Calculated properties

With r2SCAN+rVV10, we obtain for a free-standing (01-11) film of 6 cation layers cut from hexagonal (P-3m1) La2O3 (indexed on a 3.9 × 3.9 × 6.1 Å cell, bare) (remark: not checked against measurements) a tensile (+) or compressive (−) surface stress along the cell's 3.93 Å axis of 1.98 N/m, a surface stress τ transverse to the 3.93 Å unit-cell edge (τ > 0 tensile) of 1.12 N/m and an absolute shear surface stress along the 3.93 Å lattice vector of 0.00 N/m.